First-principles data

Compound & Space group & Case & Functional & Result \\
\hline
4H-SiC & P6_3mc, no. 186 & (S_C–S_C) defect complex, 4H polytype, charge +1, spin 1/2, on the hexagonal site of C and the quasi-cubic site of C, about Cs symmetry, nucleus: C with 4 Si at 1.84 to 1.89 Å, 1.84 Å from the atom with the most spin & DFT-HSE06 & carbon-13 contact hyperfine coupling 40.2 MHz; dipolar part of the ¹³C hyperfine interaction, (A∥ − A_iso)/2 1.32 MHz; integrated spin magnetization in the atom's Voronoi volume 0.032 electrons; spin-up minus spin-down s occupation in the atom's PAW sphere 0.005 electrons; N_p↑ − N_p↓ in the atom's PAW sphere 0.003 electrons \\
C & Fd-3m, no. 227 & Cr_C, charge -1, spin 1/2, about D2d symmetry, nucleus: C with 4 C at 1.54 to 1.56 Å, 2.95 Å from the atom with the most spin, mean of 8 alike & DFT-HSE06 & carbon-13 contact hyperfine coupling -1.42 MHz; dipolar part of the ¹³C hyperfine interaction, (A∥ − A_iso)/2 0.78 MHz; integrated spin magnetization in the atom's Voronoi volume -0.001 electrons; N_p↑ − N_p↓ in the atom's PAW sphere -0.001 electrons \\